First-principles data

PBE0-D3(BJ) on r2SCAN+rVV10 geometries gives the reaction Ge-Se + HCl → Ge-Cl + H-Se of one molecule with one Ge-Se bond in a-GeSe (for a single 2.41 Å bond selected for its low transition-state energy, attacked Ge coordinated by 1 Se and 3 Ge, leaving Se by 2 Ge, Ge–Se–Ge angle 113°) (remark: a learned potential made the glass) a computed gap of the cell at Γ (before the molecule comes) of 1.99 eV and a computed gap of the cell at Γ (with the molecule beside it, before it reacts) of 2.01 eV.
PBE0-D3(BJ) on r2SCAN+rVV10 geometries predicts that the reaction Se-Se + H2 → Se-H + H-Se of one molecule with one Se-Se bond in a-GeSe2 (one 2.35 Å bond taken as representative, with the attacked Se bonded to 1 Se and 1 Ge and the leaving Se bonded to 1 Se and 1 Ge at an angle of 94° to the bond) (remark: a learned potential made the glass) has a computed gap of the cell at Γ (before the molecule comes) of 2.59 eV, a computed gap of the cell at Γ (with the molecule beside it, before it reacts) of 2.60 eV, a computed gap of the cell at Γ (at the transition state) of 1.64 eV and a computed gap of the cell at Γ (in the product) of 2.57 eV.
PBE0-D3(BJ) on r2SCAN+rVV10 geometries predicts that the reaction W-O + HCl → W-Cl + H-O of one molecule with one W-O bond in a-WO3 (representative scissile bond of 1.81 Å, attacked W center 4-fold coordinated by O, departing O 2-fold by W with a bond angle of 124°) (remark: a learned potential made the glass; its cells are open ones, with large voids) has a computed gap of the cell at Γ (before the molecule comes) of 4.34 eV and a computed gap of the cell at Γ (with the molecule beside it, before it reacts) of 4.32 eV.
PBE0-D3(BJ) on r2SCAN+rVV10 geometries predicts that the reaction Si-O + H2S → Si-SH + H-O of one molecule with one Si-O bond in a-HfSiO4 (one 1.61 Å Si–O bond picked for a low transition state and a low product, attacked Si bonded to 4 O, leaving O bonded to 1 Si and 1 Hf at 137° to the bond) (remark: a learned potential made the glass) has a computed gap of the cell at Γ (before the molecule comes) of 6.72 eV and a computed gap of the cell at Γ (with the molecule beside it, before it reacts) of 6.37 eV.
r2SCAN+rVV10 predicts that the reaction Ti-O + NH3 → Ti-NH2 + H-O of one molecule with one Ti-O bond in a-SrTiO3 (at a single typical bond 1.83 Å long, where the attacked titanium has 5 Ti–O bonds and the leaving oxygen has 2 O–Ti and 2 O–Sr bonds, the reacting one at 90°, 94° and 129° to the others) (remark: a learned potential made the glass) has a computed gap of the cell at Γ (before the molecule comes) of 3.64 eV and a computed gap of the cell at Γ (with the molecule beside it, before it reacts) of 3.60 eV.
PBE0-D3(BJ) on r2SCAN+rVV10 geometries gives the reaction Sn-O + HBr → Sn-Br + H-O of one molecule with one Sn-O bond in a-SnO2 (bond selected as typical, Sn–O distance 2.06 Å, first shell of 5 O for the attacked Sn and 3 Sn for the leaving O, Sn–O–Sn angles involving the bond 119°, 131°) (remark: a learned potential made the glass; the molecule falls apart with no barrier) a computed gap of the cell at Γ (in the product) of 2.51 eV.
PBE0-D3(BJ) on r2SCAN+rVV10 geometries predicts that the reaction Si-C + CH3OH → Si-OCH3 + H-C of one molecule with one Si-C bond in SiBCN (amorphous, 8 at% H, model formula Si28B24N54C8H10) (at one 1.77 Å bond picked for a low product, with the attacked Si bonded to 2 N and 1 C, and the leaving C to 1 B and 2 Si at angles of 110° and 117° to the bond) (remark: the glass is a bond-switching model; this glass's gap and easiest reactions may be those of defects) has a computed gap of the cell at Γ (before the molecule comes) of 4.09 eV.
PBE0-D3(BJ) on r2SCAN+rVV10 geometries gives the reaction Al-O + HCl → Al-Cl + H-O of one molecule with one Al-O bond in a-LaAlO3 (at a single typical bond 1.73 Å long, where the attacked aluminum has 4 Al–O bonds and the leaving oxygen has 2 O–Al and 2 O–La bonds, the reacting one at 84°, 118° and 131° to the others) (remark: a learned potential made the glass) a computed gap of the cell at Γ (before the molecule comes) of 5.87 eV.
PBE0-D3(BJ) on r2SCAN+rVV10 geometries gives the reaction B-N + HCl → B-Cl + H-N of one molecule with one B-N bond in amorphous sp²-bonded BN (at one 1.51 Å bond picked for a low product, with the attacked B bonded to 3 N, and the leaving N to 3 B at angles of 105° and 135° to the bond) (remark: the glass is a bond-switching model) a computed gap of the cell at Γ (before the molecule comes) of 4.25 eV.
PBE0-D3(BJ) on r2SCAN+rVV10 geometries predicts that the reaction Hf-O + HCl → Hf-Cl + H-O of one molecule with one Hf-O bond in amorphous Hf2Si2O5N2 (at one 2.24 Å bond picked for a low transition state, with the attacked Hf bonded to 3 O and 2 N, and the leaving O to 1 Si and 2 Hf at angles of 110° and 112° to the bond) (remark: a learned potential made the glass) has a computed gap of the cell at Γ (before the molecule comes) of 4.85 eV.
PBE0-D3(BJ) on r2SCAN+rVV10 geometries predicts that the reaction La-O + CH3OH → La-OCH3 + H-O of one molecule with one La-O bond in amorphous La2Si2O7 (at one 2.51 Å bond picked as typical, with the attacked La bonded to 7 O, and the leaving O to 1 Si and 2 La at angles of 97° and 136° to the bond) (remark: a learned potential made the glass) has a computed gap of the cell at Γ (before the molecule comes) of 6.96 eV.
PBE0-D3(BJ) on r2SCAN+rVV10 geometries predicts that the reaction As-Se + HF → As-F + H-Se of one molecule with one As-Se bond in a-As2Se3 (representative scissile bond of 2.4 Å, attacked As center 3-fold coordinated by Se, departing Se 2-fold by As with a bond angle of 106°) (remark: a learned potential made the glass; the highest of 2 saddles; a higher saddle may lie on the way) has a computed gap of the cell at Γ (at the transition state) of 2.52 eV.
PBE0-D3(BJ) on r2SCAN+rVV10 geometries predicts that the reaction Si-Si + HCl → Si-Cl + H-Si of one molecule with one Si-Si bond in a-Si:H with C_H = 10 at.% (simulation cell: H12Si108) (typical homopolar bond of 2.29 Å, target Si with 1 H and 3 Si neighbours, departing Si with 4 Si neighbours making 103°, 113°, 123° with the bond) (remark: a learned potential made the glass) has a computed gap of the cell at Γ (before the molecule comes) of 2.23 eV and a computed gap of the cell at Γ (with the molecule beside it, before it reacts) of 2.19 eV.